DFT results

HSE06 gives O interstitial near the amorphous Al₂O₃/amorphous InGaZnO₄ interface (within amorphous InGaZnO₄, 2.3 Å off interface 1, attached to 2 O in charge state q = +2, to 2 Ga and 1 Zn in charge state q = -2) (remark: one site in one model; the defect moves or rebonds away from this site; this method missed its lab check) an A_iso(17O) of the atom with the highest spin population, q = -1 of -99.0 MHz.